Computed values

At the HSE06 level, a vacancy of O in wurtzite BeO (P63mc) (in its lowest form at each charge) (remark: not checked against measurements) shows a lowest principal value of the elastic dipole (positive if it expands the crystal) (charge +2, Fermi level at the valence band top) of 5.0 eV, a middle principal value of the elastic dipole (positive if it expands the crystal) (charge +2, Fermi level at the valence band top) of 5.0 eV and a highest principal value of the elastic dipole (positive if it expands the crystal) (charge +2, Fermi level at the valence band top) of 13.9 eV.

According to HSE06, the As-O pair (As_Ga–O_As) in cubic GaAs (ground-state structure at each charge state q) has a lowest principal value of the elastic dipole (positive if it expands the crystal) (charge -1, Fermi level at the valence band top) of -14.5 eV, a middle principal value of the elastic dipole (positive if it expands the crystal) (charge -1, Fermi level at the valence band top) of -6.6 eV and a highest principal value of the elastic dipole (positive if it expands the crystal) (charge -1, Fermi level at the valence band top) of 2.3 eV.

At the r2SCAN level, N in an interstitial position (N_i) in ZrHfO4 (Pc) (ordered alloy, lowest-energy configuration along the migration path) (remark: a rival form or path lies close; not checked against measurements) shows a lowest principal value of the elastic dipole (positive if it expands the crystal) (charge +3, Fermi level at the valence band top) of 6.5 eV, a middle principal value of the elastic dipole (positive if it expands the crystal) (charge +3, Fermi level at the valence band top) of 15.6 eV and a highest principal value of the elastic dipole (positive if it expands the crystal) (charge +3, Fermi level at the valence band top) of 17.6 eV.

According to PBEsol, the In-vacancy pair (In_La–Va_La) in hexagonal La2O3 (lowest-energy structure on the migration pathway) (remark: a rival form or path lies close; not checked against measurements) has a lowest principal value of the elastic dipole (positive if it expands the crystal) (charge -3, Fermi level at the valence band top) of 0.7 eV, a middle principal value of the elastic dipole (positive if it expands the crystal) (charge -3, Fermi level at the valence band top) of 3.2 eV and a highest principal value of the elastic dipole (positive if it expands the crystal) (charge -3, Fermi level at the valence band top) of 4.8 eV.

At the r2SCAN level, the F-F pair (F_i–F_i) in wurtzite GaN (ground-state structure at each charge state q) (remark: not checked against measurements) shows a lowest principal value of the elastic dipole (positive if it expands the crystal) (charge -1, Fermi level at the valence band top) of 12.9 eV, a middle principal value of the elastic dipole (positive if it expands the crystal) (charge -1, Fermi level at the valence band top) of 14.3 eV and a highest principal value of the elastic dipole (positive if it expands the crystal) (charge -1, Fermi level at the valence band top) of 31.7 eV.

At the r2SCAN level, Te on Si's site next to interstitial F in diamond cubic Si (Fd-3m) (in its lowest form at each charge) (remark: unreliable, as a carrier is only weakly bound) shows a lowest principal value of the elastic dipole (positive if it expands the crystal) (charge 0) of 9.7 eV, a middle principal value of the elastic dipole (positive if it expands the crystal) (charge 0) of 13.6 eV and a highest principal value of the elastic dipole (positive if it expands the crystal) (charge 0) of 13.6 eV.

According to DD-r2SCAN, a vacancy of Ge in diamond-cubic Ge (Fd-3m) (in its lowest form at each charge) (remark: the spin is unsure) has a lowest principal value of the elastic dipole (positive if it expands the crystal) (charge 0) of -13.7 eV, a middle principal value of the elastic dipole (positive if it expands the crystal) (charge 0) of -13.7 eV and a highest principal value of the elastic dipole (positive if it expands the crystal) (charge 0) of 0.4 eV.

According to DD-r2SCAN, Br on O's site in monoclinic HfO2 (P21/c) (in its lowest form at each charge) (remark: not checked against measurements) has a lowest principal value of the elastic dipole (positive if it expands the crystal) (charge +1, Fermi level at the valence band top) of -1.4 eV, a middle principal value of the elastic dipole (positive if it expands the crystal) (charge +1, Fermi level at the valence band top) of 9.1 eV and a highest principal value of the elastic dipole (positive if it expands the crystal) (charge +1, Fermi level at the valence band top) of 29.9 eV.